B_Si substitutional defect near the interface of HfO₂/SiO₂-capped Si₀.₇₅Ge₀.₂₅(001) strained to Si, Si₀.₇₅Ge₀.₂₅ side, 0.0 Å from interface 1, i.e. the upper (001) face of Si₀.₇₅Ge₀.₂₅ meeting SiO₂
functional: hybrid DFT (HSE06)
remark: one site in one model; one charge is only metastable; includes a wider rearrangement of the stack; this method missed its lab check
transition level above valence band of Si0.75Ge0.25 (+1/0): -1.01 eV

S on Si's site near the interface of SiO2 on Si0.75Ge0.25(001) strained to Si, 3.9 Å from interface 1 on the Si₀.₇₅Ge₀.₂₅ side
functional: DFT (r2SCAN)
remark: one site in one model; the same calculation in HSE06 missed its lab check
transition level above valence band of Si0.75Ge0.25 (+1/0): 0.32 eV